Simulation summary

Cu_Ga-H complex near the a-SiO2/a-InGaZnO4 interface, 2.8 Å into the amorphous InGaZnO4 from interface 1
functional: hybrid DFT (HSE06)
remark: one site in one model; a metastable level; involves a charge at which the stack's own anions bond to each other; not checked against measurements
transition level above valence band of amorphous InGaZnO4 (+2/+1): 1.24 eV

an Al vacancy with added H near the interface of amorphous Al2O3 on amorphous InGaZnO4, 1.8 Å into the amorphous Al2O3 from interface 1
functional: hybrid DFT (HSE06)
remark: one site in one model; the passivant doesn't stay bonded at the defect; its depth differs with its charge; this method missed its lab check
transition level above valence band of amorphous InGaZnO4 (0/-2): 1.34 eV

C_O-H complex near the a-HfO2/a-InGaZnO4 interface, 1.0 Å into the amorphous InGaZnO4 from interface 2
functional: HISS
remark: one site in one model; one charge is only metastable; the same calculation in HSE06 missed its lab check
transition level above valence band of amorphous InGaZnO4 (+1/0): 4.71 eV